Calculated properties

When vanadium incorporated on the C sublattice in 4H-SiC (4H phase, k site of the C sublattice, charge state 0, spin moment 3 μB per defect, V relaxed off-center as in a vacancy–interstitial complex, defect density 1e20 cm⁻³) is calculated with HSE06 (partly with r2SCAN force constants) + T-matrix and Boltzmann transport (remark: the same calculation in r2SCAN missed its lab check; leaves out scattering by the defect's spin or reorientation; from a small supercell, whose images affect the defect strongly), the mean phonon-defect scattering rate (2 THz) is 0.45 ns⁻¹, the mean phonon-defect scattering rate (3 THz) is 2.8 ns⁻¹, the mean phonon-defect scattering rate (4 THz) is 13 ns⁻¹, the mean phonon-defect scattering rate (6 THz) is 210 ns⁻¹, the mean phonon-defect scattering rate (8 THz) is 240 ns⁻¹ and the mean phonon-defect scattering rate (12 THz) is 180 ns⁻¹.
When a substitutional Te impurity (Te_C) in diamond (C) (q = +2, defect density 1×10²⁰ cm⁻³, without phonon-carrier scattering) is calculated with PBEsol (partly with r2SCAN force constants) + T-matrix and Boltzmann transport (remark: the same calculation in r2SCAN missed its lab check on dopants that give free carriers; from a small supercell, whose images affect the defect strongly), the mean phonon-defect scattering rate (4 THz) is 11 ns⁻¹, the mean phonon-defect scattering rate (6 THz) is 780 ns⁻¹, the mean phonon-defect scattering rate (8 THz) is 210 ns⁻¹, the mean phonon-defect scattering rate (12 THz) is 73 ns⁻¹, the mean phonon-defect scattering rate (16 THz) is 120 ns⁻¹ and the mean phonon-defect scattering rate (24 THz) is 100 ns⁻¹.